Within one-shot HSE06 on r²SCAN+rVV10 orbitals and geometries, a freestanding Hf₀.₅Zr₀.₅O₂ membrane with (010) faces and 6 cation layers, derived from the polar oIII polymorph (Pca2_1) (polar axis c, Hf and Zr in alternate planes, 2×1 cell, bare, doped with 1 Ti for Hf per 53 Å² cell, dopants in the outermost cation layer) (remark: the same calculation in r2SCAN+rVV10 missed its lab check) is found to have an energy change on moving Ti from the slab centre to this site (negative if favourable) of -0.723 eV per Ti.